| formula | symmetry | case | method | remark | result |
|---|---|---|---|---|---|
| cyclo[C(CO)CHCHCHCH]* + O* → cyclo[C(CO)CCHCHCH]* + OH* on Pt(111) | - | - | optB88-vdW//rev-vdW-DF2 | not checked against measurements | reaction energy E_rxn, non-interacting separate adsorbates 0.62 eV |
| free-standing Hf0.5Zr0.5O2 slab (parent phase: tetragonal P42/nmc, orientation: (110), cation layers: 6) | - | indexed on a 3.6 × 3.6 × 5.2 Å cell, Hf and Zr in alternate planes, with 1 HF taken up on each face per 26 Å² cell | r²SCAN+rVV10 | not checked against measurements; it may have no barrier to the lower form; only metastable | excess energy over the most stable geometry identified for the same slab 167 meV per cation |
| vacancy on a Si site near the interface of pseudomorphic Ge on (001) Si | - | 7.5 Å into the Si from interface 1, at a site bonded to 4 Si | r2SCAN | one site in one model; one charge is only metastable; the same calculation in HSE06 missed its lab check | thermodynamic transition level ε(0/-1) relative to the Ge valence band maximum -0.37 eV; thermodynamic transition level ε(-1/-2) relative to the Ge valence band maximum -0.27 eV |
| clean rutile TiO2 (110) surface | - | ordered monolayer of the carboxylic acid C12H24O3 (R-COOH → RCOO* + H*, R = 11-hydroxyundecyl, H* on a surface anion) | BEEF-vdW on rev-vdW-DF2 geometries | this kind of calculation missed its lab check; sensitive to the slab's thickness; at one density or more, not every molecule is bonded to the surface; at one density or more, protons moved, so the layer isn't quite the equation's product | packing density with the lowest energy per molecule among 2.61, 3.49 and 5.23 3.49 molecules/nm² |
| interstitial H in non-crystalline In-W oxide of metal ratio In:W = 5:1 | - | 165-atom sample no. 3 | DD-PBE0 + transition-state theory with r²SCAN prefactors | a learned potential made the glass; the activation energy is too high, to judge by measurements on In-Ga-Zn oxides | diffusion activation energy of the defect (charge state +1, 100–400 °C) 1.12 eV; base-10 logarithm of the diffusivity prefactor D0 in cm²/s in the +1 charge state, 100–400 °C -1.7 |
| Ru | P63/mmc | ordered alloy with Nb on 1 of 16 Ru sites, neutral Ru15Nb cell of symmetry P-6m2 | RPBE | - | average lattice parameter a referred to the host unit cell 2.747 Å; average lattice constant ⟨c⟩ in terms of the host cell 4.347 Å |
| gaseous Al(SiH3)3 | - | name: tris(silyl)aluminium | G0W0@ωB97X-D3(BJ)//ωB97X-D3(BJ) | - | BE of occupied level 1 (levels counted from the highest, degeneracies grouped) 9.4 eV |
| In-Ga-Zn oxide (amorphous, 3:2:1 metal atomic ratio) | - | 11 non-hydroxyl O atoms (those within 4 Å of the defect) at interstitial H (charge +1; as a hydroxyl; nearest metals Ga at 2.5 Å, In at 2.6 Å, In at 2.7 Å, In at 2.8 Å and In at 2.8 Å) | r2SCAN | not checked against measurements; a learned potential made the glass; without the cell's charged background, about 0.2 eV higher per unit of positive charge | mean O 1s binding energy shift in the initial-state approximation, relative to the same atoms without the defect 0.15 eV |
| aqueous oxidation of the Si-Si bond of SiF3-SiF3 (a cluster model of silicon) by peracetic acid | - | 3 further explicit waters, etchant at 1 mol/L, multistep oxidation | r²SCAN-D4/SMD//B3LYP-D4 | this method missed its lab check | maximum Gibbs energy rise from the reactants or any on- or off-path minimum to a later transition state at 25 °C 20.4 kJ mol⁻¹; common logarithm of the transition-state theory (TST) rate per bond per second in 1 molar etchant at 25 °C 9.2 |
| luzonite-type Ga0.75Al0.25As | - | point defect Ni_Al, an ordered alloy | r2SCAN | - | Bader charge of the Ni atom in charge state 0 0.37 e; Bader charge of the Ni atom in charge state -1 0.37 e; Bader charge of the Ni atom in charge state -2 0.19 e |
| perovskite KTaO3 | - | (110) film at 0% biaxial strain, space group Pm-3m | PBEsol | not checked against measurements | total-energy difference (strained minus stress-free cell) 0.0 meV per formula unit; average in-plane stress (tensile positive) 0.0 GPa |
| OH/NH-terminated β-Si3N4(0001) (6.0 OH/nm², 6.0 NH/nm²) | - | etch step (*N)2(*NH)SiF + HF(g) → (*N)(*NH)SiF2 + *NH (HF breaking the Si-N back bond (to *N), with a neighbouring group of the surface as the proton's relay), 1.50 nm² cell | transition-state theory on RPBE//r²SCAN+rVV10 | r2SCAN+rVV10 missed its lab check on barriers; a higher saddle may lie on the way; a lower path may exist; the surface is metastable, as it has a lower form | log₁₀ of the barrier-crossing rate (s⁻¹ per free site) from the gas phase at 25 °C and 1 Torr -36.4; log₁₀ of the barrier-crossing rate (s⁻¹ per free site) from the gas phase at 250 °C and 1 Torr -19.6; log₁₀ of the barrier-crossing rate (s⁻¹ per free site) from the gas phase at 600 °C and 1 Torr -10.6; base-10 logarithm of the first-order rate constant in s⁻¹ for reaction of the adsorbed reactant at 25 °C -30.9; base-10 logarithm of the first-order rate constant in s⁻¹ for reaction of the adsorbed reactant at 250 °C -12.2 |
| GaAlAs2 (P-4m2) with S on 1.56% of the As sites (3.4×10²⁰ cm⁻³) | - | ordered alloy, periodic array of neutral dopants, at the undoped r2SCAN lattice, no spin-orbit coupling | TASK on r²SCAN geometries | the same calculation in HSE06 missed its lab check | computed electron-induced band gap change in the pristine host (jellium model, equal carrier density) -0.008 eV |
| gas-phase reaction SiH2Cl2 + CH3CH2OH → SiH2ClOCH2CH3 + HCl | - | - | ωB97M-V//ωB97X-D3(BJ) | - | ratio of the Eckart tunneling-corrected to the uncorrected rate constant for the highest TS at 100 °C 1; ratio of the Eckart tunneling-corrected to the uncorrected rate constant for the highest TS at 200 °C 1; ratio of the Eckart tunneling-corrected to the uncorrected rate constant for the highest TS at 300 °C 1; ratio of the Eckart tunneling-corrected to the uncorrected rate constant for the highest TS at 400 °C 1 |
| In-Ga-Zn oxide (amorphous, 1:1:4 metal atomic ratio) | - | O atom (bonded to 2 In and 2 Zn; 2.57 Å from the defect) at an O vacancy holding two H (charge 0; as two H on metals; the missing O was bonded to 1 In, 1 Ga and 2 Zn; nearest metals Ga at 1.8 Å, Zn at 2.1 Å, In at 2.4 Å, Zn at 2.6 Å and Ga at 3.3 Å) | LAK on r²SCAN geometries | such values missed their lab check; a learned potential made the glass | ¹⁷O quadrupole coupling C_Q (eQV_zz/h) -0.83 MHz |
| rock-salt CaO with 1 Sr for Ca in 16 formula units | - | stress-free | LDA | not checked against measurements | energy of mixing from 0.937 NaCl-type CaO + 0.063 NaCl-type SrO 18.4 meV per formula unit |
| gas-phase reaction SiH2Cl2 + CH3C(O)OH → SiHCl2OC(CH3)(O) + H2 | - | - | CCSD(T)//ωB97X-D3(BJ) | the same calculation in ωB97M-V missed its lab check on activation energies | activation enthalpy at 298 K relative to the separated reactants on the singlet surface 81.4 kJ mol⁻¹ |
| the gas-phase ligand exchange MoOCl3 + Zn(C2H5)2 → MoO(C2H5)Cl2 + Zn(C2H5)Cl | - | - | transition-state theory with Eckart tunneling on PBE0-D3(BJ)//ωB97X-D3(BJ) | not checked against measurements; a lower saddle may exist; overstated, as the saddle lies below the reactants | log10 of the high-pressure-limit rate constant (cm³ molecule⁻¹ s⁻¹) at 100 °C -14.1; log10 of the high-pressure-limit rate constant (cm³ molecule⁻¹ s⁻¹) at 200 °C -14.6; log10 of the high-pressure-limit rate constant (cm³ molecule⁻¹ s⁻¹) at 300 °C -14.9; log10 of the high-pressure-limit rate constant (cm³ molecule⁻¹ s⁻¹) at 400 °C -15.0 |
| 3-atom Ru cluster on hydroxylated monoclinic HfO2(-111), with 2.3 terminal OH and 2.3 bridging OH per nm² | - | lowest heaped or upright form | r²SCAN+rVV10 | - | d_min(Ru-Ru) in the cluster 2.22 Å; min. distance to a surface oxygen atom 2.14 Å; total Bader charge of the cluster 0.18 e; μ_spin(cluster), Hirshfeld 5.8 μ_B; energy to detach the cluster from the support with its shape held frozen (positive if bound) 3.70 eV |
| gallium mononitride | - | (Li_Ga–O_N) defect complex, charge 0, spin 1/2, about Cs symmetry, nucleus: Ga with 4 N at 1.92 to 1.96 Å, 1.94 Å from the atom with the most spin, mean of 2 alike | HSE06 | the isotropic part lacks core polarization | Fermi contact term for ⁶⁹Ga -93.3 MHz; b(⁶⁹Ga) (axial hf term, A∥ = a + 2b) 0.47 MHz |
| the aqueous cleavage of the Si-N bond of Si(NH2)(OH)2-N(SiH3)2 (a cluster model of silicon nitride) by OH⁻ with N(CH3)4⁺ | - | 3 further explicit waters, etchant at 1 mol/L, its parts already together, associative path | ωB97M-V/SMD//B3LYP-D4 | this method missed its lab check; in ωB97M-V/SMD it lies below a neighboring minimum, so is no barrier from that side | TS3 free energy referenced to the free reactants (H transfer, 25 °C) 1.7 kJ mol⁻¹ |
| silicon dangling bond with two O back-bonds and one Si back-bond near the SiO2/Si(001) interface (model no. 2) | - | 0.9 Å into the amorphous SiO2 from interface 1, total charge 0, reaction: Si-H → bare Si + H in a nearby bond | HISS | one path at one site in one model; the climb out of an intermediate well exceeds this barrier; more than one step, with one saddle converged; the same calculation in HSE06 missed its lab check | ETS − EFS 0.46 eV |
| amorphous Ga-Zn oxide (Ga:Zn = 2:1) | - | Ga atom (bonded to 4 O; 3.28 Å from the defect) at an O vacancy with one H 3.6 Å away (charge -1; as H on metal; the missing O was bonded to 2 Ga and 1 Zn; the metals nearest to the vacant site are Ga at 1.5 Å, Ga at 1.6 Å, Zn at 2.1 Å, Ga at 3.2 Å and Ga at 3.2 Å) | LAK on r²SCAN geometries | such values missed their lab check; a learned potential made the glass; metals trap two of the electrons; includes a lasting rearrangement of the glass | C_Q(⁷¹Ga) -9.1 MHz |
| the reaction HCOOH* → COOH* + H* on Rh(111) precovered with 1.9 (MeCp) per nm² | - | 1.57 nm² cell | harmonic transition-state theory on RPBE//rev-vdW-DF2 | any barrier to entering the layer is left out | log10 of the reactive sticking coefficient at 300 °C, neglecting site blocking by the layer -8.9 |